* CaTi2O4 in Cmcm: PBEsol+DMFT at 600 K with a fixed double counting, paramagnetic paramagnetic DMFT band gap 0.0 eV, m*/m_band (DMFT) 1.46, electronic specific heat coefficient γ per formula unit from dynamical mean-field theory 10.1 mJ/(mol K²), equal-time local moment from DMFT 1.356 μ_B, DMFT persistent local moment 0.22 μ_B